First-principles data

a near-interface C dangling bond with three Si neighbours in SiO2 on the polar 4H-SiC surfaces (0.8 Å into the 4H-SiC from interface 2, the C face, (000-1), of 4H-SiC against SiO2, total charge -1, reaction: C-H → bare C + H in a nearby bond) was studied in r2SCAN (remark: one path at one site in one model; the bonds that change differ from those named; only H's modes are counted; the same calculation in HSE06 missed its lab check), where its zero-point correction to the forward barrier (with hydrogen) equals -0.141 eV, its zero-point correction to the forward barrier (with deuterium) equals -0.100 eV, its zero-point correction to the reverse barrier (with hydrogen) equals -0.157 eV, its zero-point correction to the reverse barrier (with deuterium) equals -0.111 eV, its zero-point correction to the reaction energy (with hydrogen) equals 0.015 eV and its zero-point correction to the reaction energy (with deuterium) equals 0.011 eV.
Within r2SCAN ΔSCF, an O atom (bonded to 2 Hf at 2.19 to 2.29 Å and 3 Ti at 2.21 to 2.38 Å; 1.4 Å outside the electrode's outer plane) in a stack of sandwich of non-crystalline HfO2 between TiN(111) slabs (oxygen content raised by 5.2 atoms per nm²) (remark: atoms' shifts narrowly missed their lab check; one small model of the interface; the stack has a lower, rebuilt form; the shift's zero is unsure by a few tenths of an eV) is found to have a core-level O 1s binding-energy shift (relative to the mean line 3 to 5.5 Å from the metal in the amorphous HfO2) of -0.18 eV.
Within r2SCAN, an ordered alloy with aluminum at a site fraction x = 1/8 on the gallium sublattice of GaAs (gallium arsenide) (F-43m) (neutral Ga7AlAs8 supercell, space group F-43m, (111)[11-2] shear, all other stress components relaxed) is found to have a volume change (at 42% shear strain) of -4.9 % and a volume change (at 45.5% shear strain) of -5.8 %.
Within rev-vdW-DF2, the reaction Al(dmap)(CH3)* → Al(dmap)* + CH3* on Al/Cu-terminated θ-CuAl2(101) (dmap: 1-dimethylamino-2-propoxide) is found to have a Al-C distance in the transition state (breaking bond) of 2.60 Å, a magnitude of the transition state's imaginary frequency (rigid slab) of 135 cm-1, a net Bader charge on the adsorbate in the transition state of -0.45 e and a zero-point correction to the forward barrier of -0.03 eV.